Formula & Case & Functional & Remark & E$_t$ − E$_v$ (+4/+2), 4H-SiC [eV] & E$_t$ − E$_v$ (+3/+2), 4H-SiC [eV] \\
\hline
O vacancy with added 2 H near the interface of nitrided SiO2 on the polar faces of 4H-SiC & 0.9 Å into the amorphous SiO2 from interface 1, the Si face, (0001), of 4H-SiC against nitrided SiO2 & HISS & one site in one model; one charge is only metastable; the passivant doesn't stay bonded at the defect; the same calculation in HSE06 missed its lab check & -1.25 & -2.59 \\